[DFT (PBEsol)] NbRu2Al (space group Fm-3m), Pt substituting for Al, 1 in 8: substitutional energy = 2.3 eV
[OFR2] Y5TeSe5 (space group C2/m): calculated bandgap = 0.0 eV
[DFT (PBEsol)] Y2PdGe (space group Amm2), (010) surface, 11.6 Å film: work function = 3.4 eV
[OFR2] Sc8Ru2Al (space group Cm, #8), Zr_{Sc} (5-fold site), 1 of 24 replaced (remark: doubtful: it includes the strain energy of another functional's geometry): substitutional energy = 0.5 eV
[HSE06+D3(BJ)] NbSiSe (space group P4/nmm, #129), freestanding sheet, 1L (remark: doubtful: it includes the strain energy of another functional's geometry): formation energy from the elements = -0.7 eV/atom
[r2SCAN-L] PdF4 (space group Fdd2), (100) surface, 11.5 Å film (remark: doubtful: so small a gap may close between the k-points): calculated bandgap = 0.1 eV
[DFT-LDA] Co3PtPd(11-20) slab (space group R3m, #160), t_film = 5.3 Å: work function = 4.8 eV
[DFT (PBEsol)] mitrofanovite Pt3Te4 (space group R-3m, #166): density of states N(E) averaged over approximately EF ± 0.2 eV = 0.321 states/eV per atom